First-principles data

YOBr [P4/nmm, tetragonal]; HSE06 hybrid DFT; computed lowest direct bandgap: 5.64 eV
InSb [R-3m]; r²SCAN+rVV10; magnetization M: 0.0 μB per atom
FeLiO2 [P2_1, monoclinic], transition: Néel; r²SCAN+U fit to orders; MFA antiferromagnetic transition temperature T_N by energy-mapping analysis: 1061 K; Curie-Weiss temperature from energy mapping: -1102 K; width of the magnon spectrum from mapping the energies of magnetic orders onto a spin model: 114 meV; magnon speed from a fit to the energies of magnetic configurations: 33.4 km s⁻¹
BaAl2S4 [Ama2]; r²SCAN+rVV10; volume: 25 Å³ per atom
tetragonal Mo2B [I4/mcm, tetragonal], (101) facet; r2SCAN meta-GGA; surface formation energy: 3.2 J m-2
AuK3O2 [Ibam, orthorhombic]; HSE06 hybrid DFT; computed lowest direct bandgap: 3.62 eV
LiAgF6 [R-3]; r2SCAN meta-GGA; ρ: 4.00 g cm⁻³; formation energy ΔE_cp relative to the most competing phases: -13 meV per atom; atomisation energy per atom: 2.66 eV per atom
NpCo2Ge2 [I4/mmm]; r2SCAN meta-GGA; maximum local magnetic moment: 3.63 μB; μ_0M_s: 0.00 T; absolute spin polarisation at the Fermi level: 0.0 %; energy change from FM to the most stable non-FM ordering: -87 meV per magnetic atom